(110)-stacked superlattice of perovskite-structured SrTiO3 and LaScO3, period of 1 + 1 cation planes, relaxed to zero stress | HSE06 on r2SCAN+rVV10 geometries (remark: not checked against measurements) | energy measured from the phase-separated perovskites 0.5 SrTiO3 + 0.5 LaScO3 33.8 meV per formula unit